First-principles data

| compound | space group | method | result |
|---|---|---|---|
| Mg2AgSn2 | Cmmm | r2SCAN meta-GGA | average Bader volume of Mg 6.9 Å³; average Bader volume of Ag 32.4 Å³; average Bader volume of Sn 32.6 Å³ |
| Cl<sub>7</sub>K<sub>3</sub>Pa | Cm | r²SCAN+rVV10 | enthalpy of formation -2.30 eV atom⁻¹ |
| HfZrTiAl | I-4m2 | r2SCAN meta-GGA | G-modulus 52.1 GPa; modulus of elasticity 132 GPa; Poisson's ratio (μ) 0.27; mass per unit volume 7.35 g/cm³; hydrostatic bulk modulus 94.4 GPa; universal elastic anisotropy index 1.9 |
| CuMgZn | P-4m2 | r2SCAN meta-GGA | copper electric field gradient (V<sub>zz</sub>) -3.88 ×10²¹ V/m²; electric field gradient asymmetry η at the copper nucleus 0.11; Cu quadrupolar coupling magnitude 20.6 MHz; position of the highest-frequency peak in the copper NQR spectrum 10.3 MHz; zinc electric field gradient (V<sub>zz</sub>) -3.51 ×10²¹ V/m²; electric field gradient asymmetry η at the zinc nucleus 0.22 |
| CaLaSn | I4/mmm | r2SCAN meta-GGA | stiffness matrix element C<sub>11</sub> 75.9 GPa; stiffness matrix element C<sub>12</sub> 34.3 GPa; stiffness matrix element C<sub>13</sub> 18.5 GPa; stiffness matrix element C<sub>33</sub> 101 GPa; stiffness matrix element C<sub>44</sub> 26.9 GPa; stiffness matrix element C<sub>66</sub> 44.5 GPa |
| Ge<sub>3</sub>La<sub>2</sub>Rh<sub>4</sub>Sn | P-4m2 | r2SCAN meta-GGA | K<sub>0</sub> 136 GPa |
| Cu<sub>5</sub>Sn<sub>2</sub>Ti | P4/mmm | r2SCAN meta-GGA | mean atomic volume 14.6 Å³ per atom |
| H<sub>5</sub>Li<sub>2</sub>Mn | Pmn2<sub>1</sub> | r2SCAN meta-GGA | E(VB) − E(VB−1) in the spin channel of the valence-band maximum 0.00 eV |
| As<sub>2</sub>GeTe<sub>3</sub>Y<sub>6</sub> | C2/m | r²SCAN+rVV10 | optical dielectric constant (real part, 633 nm) 7.2; ε<sub>2</sub> at 633 nm 7.0 |
| AgAu<sub>3</sub> | Cmmm | r2SCAN meta-GGA | N_4d(E<sub>F</sub>) of Ag in states/(eV·Ag atom) 0.037; N_5d(E<sub>F</sub>) of Au in states/(eV·Au atom) 0.087 |
| C-type FeO<sub>9</sub>P<sub>3</sub> | - | HSE06 hybrid DFT | computed direct band gap 4.27 eV |
| AlOs<sub>3</sub>Si<sub>2</sub> | P4/mmm | r2SCAN meta-GGA | average Bader volume of Os 18.9 Å³; average Bader volume of Al 4.1 Å³; average Bader volume of Si 8.3 Å³ |